Pt₆Ni₅P (platinum nickel phosphide) (space group Immm, No. 71), (001) slab, d_slab = 11.5 Å
functional: r²SCAN+rVV10
electron work function: 5.31 eV

intermetallic V₄NiGa (space group Cmmm, No. 65), (100) slab, d_slab = 7.8 Å
functional: DFT (PBEsol)
electron work function: 4.58 eV

NbCrN (space group P4/nmm), (110) surface, 10.6 Å film
functional: hybrid DFT (HSE06)
electron work function: 3.68 eV

intermetallic SrMgPtGa₂ (space group Imm2, No. 44), (100) slab, d_slab = 8.7 Å
functional: DFT-LDA
electron work function: 3.79 eV